DFT results

HISS + one-dimensional multiphonon theory with HSE06 coupling gives interstitial H next to interstitial O in beta-Si3N4 [P63/m] (net spin 1 μB at charge -2 and 0 μB at charge -3, in a metastable form at charge -2) (remark: one charge is never the lowest (negative U); the pair isn't bound at some charges; the repulsion is overstated; such values missed their lab check badly, and real capture can be far faster) a direct MPE electron capture cross section at 300 K (initial charge -2) of 1e-22 cm².
DD-r²SCAN + one-dimensional multiphonon theory with HSE06 coupling predicts that Hf-site Tc in baddeleyite-type HfO2 (total magnetic moment 1 μB for q = -4 and 0 μB for q = -5) (remark: one charge is never the lowest (negative U); the repulsion is overstated; such values missed their lab check badly, and real capture can be far faster) has a direct MPE electron capture cross section at 300 K (initial charge -4) of 1e-21 cm².
r²SCAN + one-dimensional multiphonon theory with HSE06 coupling predicts that fluorine incorporated on the carbon sublattice next to a silicon vacancy (F_C–V_Si) in 4H-CSi (C at the h site, Si at the k site, total moment 0 μB for q = -1 and 1 μB for q = -2, metastable geometry for q = -2) (remark: a lower electronic state was found; such values missed their lab check badly, and real capture can be far faster) has a direct MPE electron capture cross section at 300 K (initial charge -1) of 3.2e-17 cm².
HISS + one-dimensional multiphonon theory with HSE06 coupling gives substitutional bismuth next to substitutional zinc (Bi_Si–Zn_Si) in diamond cubic Si [Fd-3m, cubic] (net spin moment: 1 μB for charge 0, 0 μB for charge -1) (remark: the carrier changes its orbital on the way; from an extrapolated curve; other routes probably dominate; such values missed their lab check badly, and real capture can be far faster) a direct MPE electron capture cross section at 300 K (initial charge 0) of 3.8e-24 cm².
DD-r²SCAN + one-dimensional multiphonon theory with HSE06 coupling predicts that chromium incorporated on the silicon sublattice (Cr_Si) in zinc-blende Si0.5Ge0.5 (ordered-alloy cell, N↑ − N↓ equivalent to 2 μB with defect charge 0 and 3 μB with defect charge -1) (remark: may be a broken-symmetry spin state; from an extrapolated curve; other routes probably dominate; such values missed their lab check badly, and real capture can be far faster) has a direct MPE electron capture cross section at 300 K (initial charge 0) of 1.1e-18 cm² and a direct nonradiative multiphonon hole capture cross section at T = 300 K, initial charge state -1 of 3.4e-23 cm².
DD-r²SCAN + one-dimensional multiphonon theory with HSE06 coupling predicts that germanium incorporated on the nitrogen sublattice (Ge_N) in wurtzite GaN (net spin moment: 2 μB for charge +3, 3 μB for charge +2) (remark: one charge is never the lowest (negative U); the same atoms are lower as another defect; the spin is unsure; the carrier changes its orbital on the way; one vibration describes it poorly; from an extrapolated curve; the repulsion is overstated; such values missed their lab check badly, and real capture can be far faster) has a direct nonradiative multiphonon hole capture cross section at T = 300 K, initial charge state +2 of 6.2e-22 cm².
r²SCAN + one-dimensional multiphonon theory with HSE06 coupling predicts that technetium at the gallium position in GaInO4Zn [P2/m, #10] (cation-ordered structure, total magnetic moment 1 μB for q = +3 and 2 μB for q = +2) (remark: one charge would lose its carrier to a band; from an extrapolated curve; other routes probably dominate; such values missed their lab check badly, and real capture can be far faster) has a direct MPE electron capture cross section at 300 K (initial charge +3) of 2.8e-19 cm².
r²SCAN + one-dimensional multiphonon theory with HSE06 coupling predicts that Sn on Si's site next to a vacancy of O in alpha-quartz SiO2 [P3221] (net spin 0 μB at charge 0 and 1 μB at charge -1) (remark: from an extrapolated curve; such values missed their lab check badly, and real capture can be far faster) has a direct MPE electron capture cross section at 300 K (initial charge 0) of 2.6e-15 cm².